Calculated properties

We ran r2SCAN meta-GGA on IrRuSc2 [Fm-3m, #225] and found that its C44 is 70.73 GPa, its polycrystalline Poisson's ratio ν (Hill average) is 0.296, its polycrystalline longitudinal elastic wave velocity v_l is 5.322 km s⁻¹, its polycrystalline transverse sound velocity is 2.864 km s⁻¹ and its θ_D from elastic constants is 374.2 K.
When BaSr2CaO4 [Cmmm] is calculated with PET-OMat-S (machine-learned potential), the mean atomic volume is 17.8 Å^3/atom.